Calculated properties

ZnTl2F4 (100) [I4/mmm, No. 139] (6.2 Å slab) was studied in r2SCAN+SOC, where its electron affinity χ equals 3.06 eV.
Within optB88-vdW, Mg substituting for Ga (next to 1 As and 3 P) in In4Ga2P3As3 [Pm] (1 in 4) (remark: doubtful: it includes the strain energy of another functional's geometry) is found to have a ΔE_sub of -0.16 eV.